Calculated properties

Ge1 Li1 Zn2 (F-43m) | DFT-r2SCAN | E_f: -0.04 eV per atom